formula & space group & case & functional & result \\
\hline
FeCo4Pd3Pt2 & Pmmm & - & DFT (PBEsol) & net magnetic moment μ 1.21 μB per atom \\
MgV2O5 & Cmcm & Cu-for-vanadium substitution (Cu_V), 1-in-12 replacement & HSE06 hybrid DFT & theoretical energy gap between occupied and unoccupied states 1.151 eV; net magnetic moment of the simulation cell (spin only) 10 μ_B; largest atomic spin magnetic moment 1.029 μ_B \\